First-principles data

| formula | system | functional | remark | ¹³⁹La Fermi contact hyperfine coupling [MHz] | anisotropic HF constant b of ¹³⁹La (defined by A∥ = a + 2b) [MHz] |
|---|---|---|---|---|---|
| A-lanthanum(III) oxide | substitutional Cr on the La site, charge -2, spin 5/2, about C1 symmetry, nucleus: La with 8 O at 2.35 to 2.92 Å, 5.52 Å from the atom with the most spin | r2SCAN on HSE06 geometries | hardly checked against measurements for such a metal; this charge is never the stable one; the ground state is unsure; the isotropic part lacks core polarization | 2.54 | 0.28 |